{"compound": "the reaction SiFCH3* → SiCH3* + F* on Ru(0001)", "method": "rev-vdW-DF2", "remark": "not checked against measurements", "ΔEr (each adsorbed species calculated separately) [eV]": 0.48}
{"compound": "elementary step CCHCHCHCHCC* + O* → CCHCHCCHCC* + OH* on Mo(110)", "method": "rev-vdW-DF2", "remark": "not checked against measurements", "ΔEr (each adsorbed species calculated separately) [eV]": 0.83}